formula, space group, functional, remark, E_f [eV per atom]
ordered CaSe0.25Te0.75, Cmmm, DFT-LDA, -, -1.79
MgGeTeO6, P312, RPA@r2SCAN, -, -1.86
MgCd5S4Te2, P1, PET-MAD-S 1.6 (machine-learned potential), -, -0.85
TaNb2Si2 (tantalum niobium silicide), P4/mbm, HSE06 hybrid DFT, -, -0.77
ZrHf2NbN4 (zirconium hafnium niobium nitride), P4/mmm, DFT (PBEsol), -, -1.71
Li2ZnSiS4, Pmn21, DFT (PBEsol), -, -1.04
LaCaCu2Ga2, P-3m1, DFT (PBEsol), -, -0.37
BaMn2P2 (barium manganese phosphide), P-3m1, HSE06 hybrid DFT, doubtful: it relaxed to a cell whose proportions differ from the given one's by over 8%, -0.87
NbP, Cmcm, vdW-DF3-opt2, -, -0.79
K6Au2IBr3, C2, PET-MAD-S 1.6 (machine-learned potential), -, -1.42
intermetallic Ba3Bi2, P-3m1, DFT-LDA, -, -0.96
Sr4GeS5, I4, DFT (PBEsol), -, -1.80
AgAlSe2 (silver aluminum selenide), P42/m, TPSS, -, -0.57
Fe3GaSi2 (iron gallium silicide), P6/mmm, HSE06 hybrid DFT, -, -0.11
Ge2S3Se, Cm, DFT-LDA, -, -0.30
ZrPt2Ge3 (zirconium platinum germanide), Pm, r2SCAN meta-GGA, -, -0.40
Co3Cu, P4/mmm, DFT-LDA, -, 0.10
intermetallic Zr3PdAu5Al3, Imm2, DFT-LDA, -, -0.67
YZn2Si2 (yttrium zinc silicide), C2/m, HSE06 hybrid DFT, doubtful: it includes the strain energy of another functional's geometry, -0.35
MgAg2SiTe4, I-42m, HSE06 hybrid DFT, -, -0.38
intermetallic HfCoCuAl, Pmm2, HSE06 hybrid DFT, doubtful: it includes the strain energy of another functional's geometry, 0.06
Nb2GeC MAX phase, -, PET-OMAD-S (machine-learned potential), -, -0.63
Nb2Ru, I4/mmm, RPA@r2SCAN, -, -0.21
Ir2CoGa, P4/mmm, r2SCAN meta-GGA, not the ground state; doubtful, -0.17